{"formula": "orthorhombic copper germanate", "sg": "No. 51", "xc": "r2SCAN+U", "G [GPa]": 30, "Young's modulus [GPa]": 76}
{"formula": "LaCo3O6", "sg": "C2/m", "xc": "r2SCAN", "G [GPa]": 79, "Young's modulus [GPa]": 204}
{"formula": "NaMgSb", "sg": "No. 129", "xc": "r2SCAN+rVV10", "G [GPa]": 18, "Young's modulus [GPa]": 46}
{"formula": "Zr₂B₂C", "sg": "No. 194", "xc": "r2SCAN", "G [GPa]": 202, "Young's modulus [GPa]": 471}
{"formula": "Dy₂NiCu₃Si₄", "sg": "No. 115", "xc": "r2SCAN", "G [GPa]": 79, "Young's modulus [GPa]": 199}
{"formula": "YBiO4", "sg": "P2/c", "xc": "r2SCAN+rVV10", "G [GPa]": 37, "Young's modulus [GPa]": 103}
{"formula": "Ba₃CrO₅", "sg": "No. 130", "xc": "r2SCAN+U", "G [GPa]": 38, "Young's modulus [GPa]": 95}
{"formula": "InGa3Sb4", "sg": "P-43m", "xc": "r2SCAN", "G [GPa]": 30, "Young's modulus [GPa]": 76}
{"formula": "V₄Mo₂Si₅", "sg": "No. 72", "xc": "r2SCAN", "G [GPa]": 131, "Young's modulus [GPa]": 328}
{"formula": "LaSiAsPH", "sg": "No. 29", "xc": "r2SCAN", "G [GPa]": 43, "Young's modulus [GPa]": 106}
{"formula": "LiCo₄GaO₈", "sg": "No. 198", "xc": "r2SCAN+U", "G [GPa]": 88, "Young's modulus [GPa]": 230}
{"formula": "RuPt", "sg": "No. 187", "xc": "PBEsol", "G [GPa]": 104, "Young's modulus [GPa]": 282}
{"formula": "YIr", "sg": "Cmcm", "xc": "r2SCAN", "G [GPa]": 38, "Young's modulus [GPa]": 101}
{"formula": "YScTe₆", "sg": "No. 59", "xc": "r2SCAN+rVV10", "G [GPa]": 23, "Young's modulus [GPa]": 60}
{"formula": "La₄RuN₅", "sg": "No. 71", "xc": "r2SCAN+rVV10", "G [GPa]": 74, "Young's modulus [GPa]": 190}
{"formula": "CuCrS2", "sg": "P63mc", "xc": "r2SCAN+rVV10", "G [GPa]": 43, "Young's modulus [GPa]": 114}
{"formula": "BaSrHgSn", "sg": "No. 216", "xc": "r2SCAN", "G [GPa]": 21, "Young's modulus [GPa]": 51}
{"formula": "Al3Te5", "sg": "Pmma", "xc": "r2SCAN", "G [GPa]": 16, "Young's modulus [GPa]": 40}
{"formula": "ScWMoB₆", "sg": "No. 160", "xc": "r2SCAN", "G [GPa]": 241, "Young's modulus [GPa]": 557}
{"formula": "Ca₃Cd", "sg": "No. 86", "xc": "PBEsol", "G [GPa]": 9, "Young's modulus [GPa]": 24}
{"formula": "TiSn6O8", "sg": "F-43m", "xc": "r2SCAN", "G [GPa]": 17, "Young's modulus [GPa]": 44}
{"formula": "PbS₂ (lead(IV) sulfide)", "sg": "No. 205", "xc": "r2SCAN+rVV10", "G [GPa]": 9, "Young's modulus [GPa]": 24}
{"formula": "Rb₃Na₂Hg₉", "sg": "No. 71", "xc": "r2SCAN", "G [GPa]": 6, "Young's modulus [GPa]": 17}
{"formula": "Zn(NO₃)₂ (zinc nitrate)", "sg": "No. 148", "xc": "r2SCAN+rVV10", "G [GPa]": 16, "Young's modulus [GPa]": 42}
{"formula": "Dy₂MgCu₂", "sg": "No. 127", "xc": "r2SCAN", "G [GPa]": 17, "Young's modulus [GPa]": 48}
{"formula": "LuSe (lutetium monoselenide)", "sg": "No. 187", "xc": "PBEsol", "G [GPa]": 59, "Young's modulus [GPa]": 145}
{"formula": "Mg15Ti2O14NF4", "sg": "Pm", "xc": "r2SCAN", "G [GPa]": 100, "Young's modulus [GPa]": 240}
{"formula": "Sr₃LaTi₄N₈", "sg": "No. 35", "xc": "r2SCAN", "G [GPa]": 49, "Young's modulus [GPa]": 132}
{"formula": "MgVO2", "sg": "I41/amd", "xc": "r2SCAN+U", "G [GPa]": 118, "Young's modulus [GPa]": 290}
{"formula": "CaMg", "sg": "No. 221", "xc": "PBEsol", "G [GPa]": 13, "Young's modulus [GPa]": 34}
{"formula": "TlBi2SbTe2I6", "sg": "C2", "xc": "r2SCAN+rVV10", "G [GPa]": 5, "Young's modulus [GPa]": 14}
{"formula": "Zr₄N₃", "sg": "No. 123", "xc": "PBEsol", "G [GPa]": 101, "Young's modulus [GPa]": 263}